According to LDA, AlB3N4 in Imm2 (at 3 GPa) (remark: doubtful) has a hole mass (harmonic mean over directions) of 1.078 m_e.

According to PBE, Be10ZnCdO12 in P1 (+3% biaxial strain in the (010) plane) (remark: doubtful) has a hole mass (harmonic mean over directions) of 1.590 m_e.

At the rSCAN level, tetragonal caesium lead iodide in I4/mcm (ε_[100] = +1.2%, uniaxial) shows a hole mass (harmonic mean over directions) of 0.206 m_e.

According to PBE+D3, trigonal SSeZn2 in P3m1 has a hole mass (harmonic mean over directions) of 0.319 m_e.

According to r2SCAN, monoclinic Hf2O8TiV in Cm (ε_[001] = -1.5%, uniaxial) (remark: doubtful) has a hole mass (harmonic mean over directions) of 6.561 m_e.

According to r2SCAN, Ca2AlVO6 in Fm-3m (at 6 GPa) (remark: doubtful) has a hole mass (harmonic mean over directions) of 1.048 m_e.

According to PBEsol, rhombohedral Cd2S5Zn3 in R3m (-1% (11-20) biaxial strain) has a hole mass (harmonic mean over directions) of 0.410 m_e, an energy relative to the unstrained cell of 1.694 meV/atom and a mean in-plane stress, positive in tension of -1.128 GPa.

According to PBEsol, monoclinic Ag2Al2S3Se in C2 (-3% (001) biaxial strain) (remark: doubtful) has a hole mass (harmonic mean over directions) of 0.596 m_e.

At the WC level, monoclinic Mg6STe5 in Cm shows a hole mass (harmonic mean over directions) of 0.488 m_e.

According to PBEsol, baddeleyite-type hafnium dioxide (-1.5% (001) biaxial strain) (remark: doubtful) has a hole mass (harmonic mean over directions) of 2.866 m_e and an energy relative to the unstrained cell of 7.316 meV/atom.

According to GFN1-xTB (tight binding), monoclinic MoS5SeW2 in Cm (ε_[010] = +1%, uniaxial) has a hole mass (harmonic mean over directions) of 1.031 m_e.

According to PBE, tetragonal BiNbO8Si2 in I-4m2 (ε_[001] = +2.25%, uniaxial) has a hole mass (harmonic mean over directions) of 0.561 m_e, an energy relative to the unstrained cell of 6.055 meV/atom and a uniaxial stress, positive in tension of 7.282 GPa.

At the PBEsol level, TaVO5 in Pnma (-3.6% biaxial strain in the (001) plane) (remark: doubtful) shows a hole mass (harmonic mean over directions) of 1.844 m_e.

At the mBJ level, beta-quartz GeO2 in P6222 (remark: doubtful) shows a hole mass (harmonic mean over directions) of 5.518 m_e.

At the PBE level, rhombohedral AlLaO6ScY in R3 (remark: doubtful) shows a hole mass (harmonic mean over directions) of 1.064 m_e.

At the PBEsol level, orthorhombic NbO6Pb2Sc in Amm2 shows a hole mass (harmonic mean over directions) of 0.567 m_e.